First-principles data

We ran r²SCAN on Ca5Ga2Pd [I4/mcm, no. 140] and found that its optical absorption per unit volume of a small spherical particle in water between 400 and 700 nm is 33 μm²/μm³ and its optical absorption per unit volume of a small spherical particle in water between 700 and 1350 nm is 6.5 μm²/μm³.